Simulation summary

G0W0@ωB97X-D3(BJ)//ωB97X-D3(BJ) gives gaseous GeH(NMe2) (name: (dimethylamido)hydridogermanium) a binding energy of occupied level 1, counted from the highest, with levels of like energy grouped of 8.8 eV, a binding energy of occupied level 2, counted from the highest, with levels of like energy grouped of 9.1 eV, a binding energy of occupied level 3, counted from the highest, with levels of like energy grouped of 11.8 eV, a binding energy of occupied level 4, counted from the highest, with levels of like energy grouped of 13.3 eV, a binding energy of occupied level 5, counted from the highest, with levels of like energy grouped of 14.1 eV and a binding energy of occupied level 6, counted from the highest, with levels of like energy grouped of 14.7 eV.
ωB97X-D3(BJ) predicts that the reactant complex of the gas-phase ligand exchange RuHCl3 + BH3 → RuH2Cl2 + BH2Cl (singlet) (remark: a ground state's spin is unsure) has a relative entropy at 298 K and 1 bar (vs. separated reactants) of -144.5 J/(mol K).
rev-vdW-DF2 gives the reaction 3 WO2Cl2(g) + 4 CO(g) → W(s) + 2 WOCl3(g) + 4 CO2(g) (remark: this method missed its lab check, putting depositions too far uphill) an electronic energy of reaction of -1.18 eV, a reaction free energy ΔG(T = 200 °C, p_i = 1 bar for each gas) of -0.05 eV, a reaction free energy ΔG(T = 300 °C, p_i = 1 bar for each gas) of 0.13 eV and a reaction free energy ΔG(T = 400 °C, p_i = 1 bar for each gas) of 0.31 eV.
r²SCAN+rVV10 predicts that an individual Zr atom on the (0001) surface of Mg has a distance to the closest Mg atom at the energetically most favorable site of 2.69 angstrom, a height above the topmost atom of the clean surface at the most stable adsorption site of 1.87 angstrom and an adatom local spin magnetic moment, magnitude, by Hirshfeld analysis at the energetically most favorable site of 2.24 Bohr magnetons.
DD-PBE0 on HSE06 geometries gives the N_{O}–N_{O} complex in anatase (TiO2) (charge +1, spin 1/2, about Cs symmetry, nucleus: N with 1 N at 1.31 Å and 2 Ti at 1.90 to 1.93 Å, part of the defect, 1.31 Å from the atom with the most spin) (remark: this charge is never the stable one) a ¹⁴N isotropic hyperfine coupling constant of 8.57 MHz, a ¹⁴N anisotropic hyperfine constant b (A∥ = a + 2b) of 15.8 MHz, a quadrupolar coupling constant C_Q for nitrogen-14 of -2.89 MHz and an integrated spin magnetization in the atom's Voronoi volume of 0.304 electrons.
ωB97X-D3(BJ) gives the transition state of the gas-phase addition Mo((CH3)3CN)2Cl2 + H2 → MoH((CH3)3CNH)((CH3)3CN)Cl2 (singlet-state reaction) an imaginary frequency ν‡ (absolute value) of 1537 1/cm, a Mo···H separation in the additional bonding contact between the reactants of 1.80 angstrom, a MBO(Mo–H) for the additional bond between reactants 1 and 2 of 0.32 and a Hirshfeld fragment charge (first reactant) of -0.05 e.
r2SCAN gives an O atom (bonded to 3 In and 1 Ga; 3.09 Å from the defect) at an O vacancy holding one H (charge +1; as H on metal; the missing O was bonded to 1 In and 2 Zn; nearest metals Zn at 1.9 Å, In at 1.9 Å, Zn at 1.9 Å, Ga at 3.5 Å and Ga at 3.7 Å) in amorphous In-Ga-Zn oxide (In:Ga:Zn = 1:2:1) (remark: not checked against measurements; a learned potential made the glass; includes a lasting rearrangement of the glass; without the cell's charged background, about 0.2 eV higher per unit of positive charge; with the core hole its sign may differ) an O 1s binding energy shift in the initial-state approximation, relative to the O mean in the pristine film of 0.41 eV and an initial-state O 1s core-level binding energy shift relative to the same atom in the defect-free structure of 0.21 eV.
r²SCAN+rVV10 predicts that the band of the rock of CH3 bonded to C (the lower in wavenumber of 2 such; one mode per cell) at the reacting site after the step O-H* + Hf(MeCp)2Me(OMe) → O-Hf(MeCp)Me(OMe)* + MeCpH on α-cristobalite SiO2(101) surface with 4.9 single silanol groups per nm² (simulation cell of 1.6 nm²) (remark: not checked against measurements; the product may have lower forms) has an infrared intensity per cell for polarization perpendicular to the surface of 0.2 km/mol.
DD-r²SCAN predicts that the Na_{Zn}–Ag_{Zn} complex in B4 ZnO (most stable configuration of each charge state) (remark: not checked against measurements) has a lowest diagonal component of the elastic dipole tensor in its principal axes, for charge state -1 and a Fermi level at the valence band edge (positive if it swells the crystal) of 8.0 eV, a P_2 (principal elastic dipole components ordered P_1 ≤ P_2 ≤ P_3, positive = expansive), q = -1, E_F = E_VBM of 10.8 eV and a largest principal value of the elastic dipole tensor in charge state -1 with the Fermi level at the VBM (positive for lattice expansion) of 12.5 eV.
PBE0-D3(BJ)/SMD//B3LYP-D4 predicts that the aqueous oxidation of the Ge-Si bond of Ge(OH)2-Si on an edge of a ten-atom cage cut from silicon and capped with H, as on a (100) face, with Si elsewhere (a cluster model of SiGe) by HO2⁻ (3 additional explicit water molecules, 1 M etchant, stepwise oxidation) (remark: this method missed its lab check; the change with temperature is unreliable; ωB97M-V's barriers for Ge and SiGe are far above those from measured etch rates) has a per-bond log10 TST rate (rate in s⁻¹) for 1 M etchant at T = 80 °C of 7.1.
rev-vdW-DF2//r²SCAN+rVV10 gives the reaction Hf(Me2amd)* + F* + H(Me2amd)(g) → Hf(Me2amd)2* + HF(g) (Me2amd = N,N'-dimethylacetamidinate) at a top Hf atom (originally bonded to 6 F) on amorphous HfF4 (1.39 nm² cell) (remark: not checked against measurements; a state may be metastable; one site of one small amorphous model) a reaction energy of the ligand's uptake of 0.77 eV.
transition-state theory on r²SCAN+rVV10 predicts that a single Au adatom at an A step (with a square microfacet) of Os(0001) (remark: this method missed its lab check on barriers) has a downhill hop rate across the step edge, per path, 25 °C of 1e+10 s⁻¹ and a downhill hop rate across the step edge, per path, 100 °C of 2.6e+10 s⁻¹.
r²SCAN+rVV10 predicts that one Re atom on free-standing monolayer 1H-WS2 with two neighbouring empty S columns (remark: not checked against measurements; leaving the opening costs more; at its deepest site the atom has taken the place of one W, which it pushed off) has a penetration barrier through the sheet from the most stable site of 1.80 eV.
RPBE//r²SCAN+rVV10 gives the ligand transfer F* + Al(CH3)3 → CH3* + AlF(CH3)2, which hands CH3 to a top Hf atom (originally bonded to 5 F and 3 O; already with 1 CH3 in place of as many F) on fluorinated monoclinic HfO2(-111) surface at a F coverage of 18.3 nm⁻² (cell area 1.31 nm²) (remark: not checked against measurements; a surface atom is also pulled from its site; the starting surface has a lower form; the surface is metastable, as it has a lower form) an energy of the adsorbed products relative to the separated reactants, before desorption of -1.30 eV.
r2SCAN predicts that BaF2 (Fm-3m) (fluorite phase, (111)[11-2] shear deformation with the remaining strain components free to relax) (remark: past the first instability in r2SCAN) has a shear stress based on instantaneous area at a shear strain γ of 28% of 7.27 GPa, a shear stress based on instantaneous area at a shear strain γ of 31.5% of 8.16 GPa and a shear stress based on instantaneous area at a shear strain γ of 35% of 8.98 GPa.
HSE06 on r²SCAN geometries gives a Zn atom (neighbours O at 1.95, 1.99 and 2.07 Å; nearest metal Ga at 2.84 Å; 1.66 Å from the defect) at an O vacancy (charge +1; the missing O was bonded to 2 Ga and 1 Zn; nearest metals Ga at 1.7 Å, Zn at 1.7 Å, Ga at 2.9 Å, Ga at 3.1 Å and Ga at 3.3 Å) in amorphous multicomponent oxide with In, Ga and Zn cations in a mole ratio of 1:4:1 (remark: not checked against measurements; a learned potential made the glass; the isotropic part lacks core polarization; this form is never the stable one in HSE06) an isotropic HFCC of ⁶⁷Zn of 95.0 MHz, a ⁶⁷Zn hyperfine coupling A_xx (smallest-magnitude principal value) of 88.0 MHz, an intermediate-magnitude ⁶⁷Zn A-tensor principal component of 93.0 MHz and a principal ⁶⁷Zn hyperfine coupling constant of largest magnitude of 106 MHz.
r²SCAN ΔSCF on r²SCAN+rVV10 geometries predicts that an N atom (bonded to 2 C and Si, and to Cu of the surface) of intact adsorbed SiMe3(NMe2) on clean Cu(100) (coverage = 0.99/nm2) (remark: not checked against measurements; the hole is probably overscreened in this small cell) has a core-level N 1s binding-energy shift (relative to N bonded to 2 C and Si in gaseous SiMe3(NMe2), after adding the adsorbate-free surface's work function) of 0.12 eV and a N 1s final-state shift relative to N bonded to 2 C and Si in gas-phase DMATMS (vacuum-referenced by adding the adsorbate-free surface's work function) of -2.28 eV.
HSE06 gives (La, V) co-doped monoclinic HfO2 (P21/c) with 3.12% La and 3.12% V on the cation sites (zero stress, one Hf30LaVO64 special quasirandom structure (SQS)) (remark: not checked against measurements) a theoretical band gap (counting any defect levels) of 3.29 eV.
DD-PBE0 predicts that Cl interstitial defect in amorphous InGaZnO4 (at a site where it rests at charge -1 as a chloride ion, with Cl bonded to Zn at 2.63 Å, In at 2.69 Å, Zn at 2.81 Å, In at 2.96 Å, Fermi level at the conduction band minimum, against ½Cl2) (remark: a learned potential made the glass; not checked against measurements; one site in one model) has a formation energy in charge state -1 of -1.21 eV.
HSE06 gives substitutional C on the Si site near the interface of SiO2 on the polar faces of 4H-SiC, model 3 (3.8 Å into the 4H-SiC from interface 2, the C face, (000-1), of 4H-SiC against SiO2, at a site bonded to 4 C, Fermi level at the VBM of 4H-SiC, against graphite and Si) (remark: one site in one model; not checked against measurements) a defect formation energy in charge state 0 of 3.94 eV.
binary-encounter-Bethe (BEB) theory on G0W0 levels//ωB97X-D3(BJ) gives gaseous InCl(OH2) (name: aquachloroindium) (remark: not checked against measurements) a total electron-impact ionization cross section Q_ion(70 eV) of 10.8 Å², a total electron-impact ionization cross section Q_ion(100 eV) of 10.5 Å², a total electron-impact ionization cross section Q_ion(200 eV) of 8.53 Å², a total electron-impact ionization cross section Q_ion(500 eV) of 5.17 Å² and a total electron-impact ionization cross section Q_ion(1000 eV) of 3.19 Å².
r²SCAN on HSE06 geometries gives the V_{O}–La_{Hf} complex in HfZrO4 (Pc) (polar orthorhombic phase, Hf and Zr in alternate (001) planes, charge -2, spin 1/2, on the O site with 2 Hf and 1 Zr at a mean 2.11 Å, about C1 symmetry, nucleus: Hf with 6 O at 2.06 to 2.27 Å, 3.36 Å from the atom with the most spin) an integrated spin magnetization in the atom's Voronoi volume of 0.087 electrons.
r²SCAN ΔSCF on r²SCAN+rVV10 geometries gives a surface Ti atom (bonded to H and 9 Ti, and to O of the adsorbate; 0.1 Å above the adsorbate-free surface's top heavy atom; one of 2 alike) beside reacted EtOH (split into C2H5O (on Ti) and H (on Ti)) on clean Ti(0001) (coverage = 0.84/nm2) (remark: its lab check passed, but had no case like this; other products may be lower) a Ti 2p3/2 core-level binding energy relative to E_F (calibrated against one experimental peak) of 453.91 eV, a Ti 2p3/2 binding energy shift relative to the substrate peak of 0.18 eV, an initial-state component of the Ti 2p3/2 binding energy shift with respect to the substrate line of 0.37 eV and a relaxation contribution to the Ti 2p3/2 chemical shift with respect to the substrate peak of -0.19 eV.
HSE06 gives N_{i} in 3C-SiC (M_tot = 1 μ_B at q = 0, M_tot = 0 μ_B at q = -1) (remark: a lower electronic state was found; the carrier changes its orbital on the way; such barriers missed their lab check, and real ones can be far lower) a classical barrier to electron trapping by the defect in charge state 0, from configuration-coordinate curves of 0.39 eV, a non-radiative electron-capture barrier by Marcus theory, starting from charge state 0 of 0.20 eV and a non-radiative hole-capture barrier by Marcus theory, starting from charge state -1 of 0.44 eV.